First-principles data

neutral In–As bond hydrolysis in In(OH)2(H2O)–AsH2 (InAs cluster model) in water, 1 M etchant, no further explicit water, hydrolysis / ωB97M-V/C-PCM//B3LYP-D4 (remark: this method missed its lab check; the metal has fewer neighbors than in many solids, so may react far more easily than its film; the metal may hold too few waters; ωB97M-V's barriers on metals are below measured ones) / effective activation Gibbs energy at 25 °C (maximum rise above the lowest preceding minimum, reactants included): 126.0 kJ mol⁻¹ / lg(k/s⁻¹) per bond from Eyring theory in pure H2O at 25 °C: -9.3
wet-etch step in which HF in water breaks the Ga-Sb bond of the GaSb cluster model Ga(OH)2(H2O)-SbH2, +3 explicit H₂O, c(etchant) = 1 mol/L, metal first coordinates the entering group, alternative to the most favorable path found / ωB97M-V/SMD//B3LYP-D4 (remark: this method missed its lab check; the metal has fewer neighbors than in many solids, so may react far more easily than its film; the metal may hold too few waters; ωB97M-V's barriers on metals are below measured ones) / effective activation Gibbs energy at 25 °C (maximum rise above the lowest preceding minimum, reactants included): 109.2 kJ mol⁻¹
aqueous cleavage of the Hf-O bond of Hf(OH)3-OAl(OH)2(H2O) (a cluster model of doped or mixed HfO2) by F⁻, extra explicit waters: 3, etchant: 1 M, path: new group binds to the metal first / LC-ωPBE-D3(BJ)/SMD//B3LYP-D4 (remark: this method missed its lab check; the metal has fewer neighbors than in many solids, so may react far more easily than its film; the metal may hold too few waters; ωB97M-V's barriers on metals are below measured ones; forms with a further bridge, which can be much lower, were left out) / effective activation Gibbs energy at 25 °C (maximum rise above the lowest preceding minimum, reactants included): 54.1 kJ mol⁻¹ / log10 of the per-bond transition state theory rate in s⁻¹ at 25 °C in 1 M etchant: 3.3
wet-etch step in which H3PO4 in water breaks the Si-O bond of the SiO2 cluster model Si(OH)F2-OSiH3, 1 M etchant, 2 more waters treated explicitly, associative channel / ωB97M-V/SMD//B3LYP-D4 (remark: this method missed its lab check) / effective activation Gibbs energy at 25 °C (maximum rise above the lowest preceding minimum, reactants included): 46.7 kJ mol⁻¹ / log10 of the per-bond transition state theory rate in s⁻¹ at 25 °C in 1 M etchant: 4.6 / per-bond log_10(k_TST/L mol⁻¹ s⁻¹) at 25 °C in the dilute limit: 4.6
aqueous cleavage of the Si-O bond of Si(OH)2-O in the ring Si(OH)2O(SiH2O)3 (a cluster model of SiO2) by HF2⁻ with NH4⁺, associative reaction path, 1 M etchant as a preformed complex, 3 added explicit waters / LC-ωPBE-D3(BJ)/SMD//B3LYP-D4 (remark: this method missed its lab check) / effective activation Gibbs energy at 25 °C (maximum rise above the lowest preceding minimum, reactants included): 48.2 kJ mol⁻¹ / decadic logarithm of the Eyring–Polanyi rate per bond in s⁻¹ at 25 °C with the pre-formed etchant complex at 1 mol dm⁻³: 4.4
neutral Si–O bond hydrolysis in Si(OH)F2–OSiH3 (SiO2 cluster model) in water, associative mechanism, in pure water, 4 extra water molecules treated explicitly / r2SCAN-D4/SMD//B3LYP-D4 (remark: this method missed its lab check) / effective activation Gibbs energy at 25 °C (maximum rise above the lowest preceding minimum, reactants included): 33.9 kJ mol⁻¹ / lg(k/s⁻¹) per bond from Eyring theory in pure H2O at 25 °C: 6.9
Si-O bond breaking by HF2⁻(aq) in SiO2 modeled as a Si(OH)3-OSi(OSiH3)3 cluster, 3 additional explicit water molecules, 1 M etchant, associative pathway, not the lowest path found / LC-ωPBE-D3(BJ)/SMD//B3LYP-D4 (remark: this method missed its lab check) / effective activation Gibbs energy at 25 °C (maximum rise above the lowest preceding minimum, reactants included): 58.3 kJ mol⁻¹
wet-etch step in which HBr in water breaks the In-P bond of the InP cluster model In(OH)2(H2O)-PH2, 3 additional explicit water molecules, 1 M preassociated etchant, incoming ligand binds to the metal first / r2SCAN-D4/SMD//B3LYP-D4 (remark: this method missed its lab check; the metal has fewer neighbors than in many solids, so may react far more easily than its film; the metal may hold too few waters; ωB97M-V's barriers on metals are below measured ones) / effective activation Gibbs energy at 25 °C (maximum rise above the lowest preceding minimum, reactants included): 76.7 kJ mol⁻¹ / decadic logarithm of the Eyring–Polanyi rate per bond in s⁻¹ at 25 °C with the pre-formed etchant complex at 1 mol dm⁻³: -0.6
aqueous oxidation of the Si-Si bond of SiH(OH)-SiH2 in the ring SiH(OH)(SiH2)3 (a cluster model of amorphous silicon) by H2O2, extra explicit H2O: 3, etchant: 1 mol/L, reaction type: multistep oxidation / ωB97M-V/SMD//B3LYP-D4 (remark: this method missed its lab check) / effective activation Gibbs energy at 25 °C (maximum rise above the lowest preceding minimum, reactants included): 79.8 kJ mol⁻¹ / log10 of the per-bond transition state theory rate in s⁻¹ at 25 °C in 1 M etchant: -1.2 / per-bond log_10(k_TST/L mol⁻¹ s⁻¹) at 25 °C in the dilute limit: -1.2
aqueous cleavage of the Si-Si bond of SiH(OSiH3)2-SiH3 (a cluster model of silicon's native oxide) by water (helped by H3PO4), 1 M etchant, 3 more waters treated explicitly, associative channel / r2SCAN-D4/SMD//B3LYP-D4 (remark: this method missed its lab check) / effective activation Gibbs energy at 25 °C (maximum rise above the lowest preceding minimum, reactants included): 105.2 kJ mol⁻¹ / log10 of the per-bond transition state theory rate in s⁻¹ at 25 °C in 1 M etchant: -5.6
neutral Zn–Se bond hydrolysis in Zn(OH)(H2O)2–SeH (ZnSe cluster model) in water, hydrolytic cleavage in neat water with 3 additional explicit waters / LC-ωPBE-D3(BJ)/SMD//B3LYP-D4 (remark: this method missed its lab check; the metal has fewer neighbors than in many solids, so may react far more easily than its film; the metal may hold too few waters; ωB97M-V's barriers on metals are below measured ones) / effective activation Gibbs energy at 25 °C (maximum rise above the lowest preceding minimum, reactants included): 53.4 kJ mol⁻¹ / lg(k/s⁻¹) per bond from Eyring theory in pure H2O at 25 °C: 3.4
aqueous hydrolysis of the silicon model compound Si(OH)3-SiH2SiH3 at the Si-Si bond, associative mechanism, in pure water, 3 extra water molecules treated explicitly / ωB97M-V/SMD//B3LYP-D4 (remark: this method missed its lab check) / effective activation Gibbs energy at 25 °C (maximum rise above the lowest preceding minimum, reactants included): 90.2 kJ mol⁻¹ / lg(k/s⁻¹) per bond from Eyring theory in pure H2O at 25 °C: -3.0